Simulation summary

When AlBNP (P3m1) (+0.75% biaxial strain in the (0001) plane) is calculated with hybrid DFT (HSE06), the calculated band gap is 2.25 eV.
Measurements on CuAl (η2, C2/m) find a formation enthalpy of -39.9 kJ/mol. We ran PET-OMat-S (machine-learned potential) on CuAl (P6/mmm) and found that its ΔE$_{f}$ is -0.13 eV/atom.
When SnSi$_{5}$ (Imm2) (-1.5% uniaxial strain along [001]) is calculated with B3PW91, the calculated band gap is 1.26 eV.
We ran rev-vdW-DF2 on Pb$_{4}$At$_{5}$I$_{3}$ (Cm) (remark: doubtful: it includes the strain energy of another functional's geometry) and found that its ΔE$_{f}$ is -0.79 eV/atom.